Simulation summary

* BaPtIn$_4$ (space group Pmma): r2SCAN bare Drude plasma energy 3.69 eV, lowest of the three principal unscreened plasma energies 3.47 eV, first (lowest) plasmon energy 11.08 eV, −Re(ε)/Im(ε) at a wavelength of 633 nm 0.23, solar absorptance α$_s$ (opaque) 37 %, daylight transmittance of a 10 nm film 19 %
* ScSn$_2$ (space group I4$_1$/amd): r2SCAN bare Drude plasma energy 4.30 eV, lowest of the three principal unscreened plasma energies 2.91 eV, first (lowest) plasmon energy 14.55 eV, −Re(ε)/Im(ε) at a wavelength of 633 nm 0.21, solar absorptance α$_s$ (opaque) 35 %, daylight transmittance of a 10 nm film 21 %
* Ca3CuAu6Ge4 (space group Imm2): r2SCAN bare Drude plasma energy 3.74 eV, lowest of the three principal unscreened plasma energies 2.79 eV, first (lowest) plasmon energy 12.73 eV, −Re(ε)/Im(ε) at a wavelength of 633 nm 0.05, solar absorptance α$_s$ (opaque) 42 %, daylight transmittance of a 10 nm film 25 %
* NbPd$_6$In (space group P4/mmm): r2SCAN bare Drude plasma energy 2.39 eV, solar absorptance α$_s$ (opaque) 37 %, daylight transmittance of a 10 nm film 10 %, ⟨ε$_2$^inter⟩ (800–2500 nm) 43
* La$_2$Pt$_3$Ge (space group Fmmm): r2SCAN bare Drude plasma energy 2.17 eV, lowest of the three principal unscreened plasma energies 1.86 eV, first (lowest) plasmon energy 11.75 eV, −Re(ε)/Im(ε) at a wavelength of 633 nm 0.29, solar absorptance α$_s$ (opaque) 44 %, daylight transmittance of a 10 nm film 36 %
* HfIrPdZn (space group F$\bar{4}$3m): r2SCAN bare Drude plasma energy 5.68 eV, first (lowest) plasmon energy 14.46 eV, −Re(ε)/Im(ε) at a wavelength of 633 nm 0.28, solar absorptance α$_s$ (opaque) 40 %, daylight transmittance of a 10 nm film 40 %, ⟨ε$_2$^inter⟩ (800–2500 nm) 33
* TaPd6Au (space group P4/mmm): r2SCAN bare Drude plasma energy 4.63 eV, lowest of the three principal unscreened plasma energies 3.60 eV, first (lowest) plasmon energy 21.69 eV, solar absorptance α$_s$ (opaque) 39 %, daylight transmittance of a 10 nm film 11 %, bandwidth of hyperbolic dispersion 0.00 eV
* CaCu$_2$Si (space group P6$_3$/mmc): r2SCAN bare Drude plasma energy 5.52 eV, lowest of the three principal unscreened plasma energies 3.47 eV, first (lowest) plasmon energy 13.15 eV, −Re(ε)/Im(ε) at a wavelength of 633 nm 0.53, solar absorptance α$_s$ (opaque) 42 %, daylight transmittance of a 10 nm film 42 %